Simulation summary

tetragonal (P42/nmc) HfO2 with In on 6.25% of the cation sites and compensating vacancies on 1.56% of the O sites, clamped to the polar phase's (001) plane at -2% biaxial strain, in its own lowest orientation, one quasi-random Hf30In2O63 cell by GGA-PBEsol (remark: the same calculation in r2SCAN+rVV10 missed its lab check; the tetragonal cell is distorted, and is tetragonal only on average) => energy relative to the polar Pca21 film 38.3 meV per formula unit
tetragonal (P42/nmc) ZrO2 with Ba on 6.25% of the cation sites and compensating vacancies on 3.12% of the O sites, clamped to the polar phase's (111) plane at +2% biaxial strain, in its own lowest orientation, one quasi-random Zr30Ba2O62 cell by GGA-PBEsol (remark: the same calculation in r2SCAN+rVV10 missed its lab check; the polar phase is strongly distorted; the tetragonal cell is distorted, and is tetragonal only on average) => energy relative to the polar Pca21 film -12.6 meV per formula unit
antipolar orthorhombic (Pbca) HfO<sub>2</sub> doped with 3.12 cat.% Be, charge-compensated by oxygen vacancies on 1.56% of the O sites, Hf<sub>31</sub>BeO<sub>63</sub> SQS supercell, one configuration, matched to the polar phase's (111) plane at 0% biaxial strain, own lowest-energy orientation by HSE06 on r2SCAN+rVV10 geometries (remark: not checked against measurements) => energy relative to the polar Pca21 film -5.4 meV per formula unit